DFT results

r2SCAN run on Ti2NbVSi8 [Pmm2, orthorhombic] finished: lattice constant a = 3.499 angstrom, lattice parameter b = 3.564 angstrom, c lattice constant = 13.51 angstrom
HSE06@PBE run on (10-10) wurtzite MgS surface, 3.5-Å-thick slab finished: computed lowest direct band-gap energy E_dir = 4.784 eV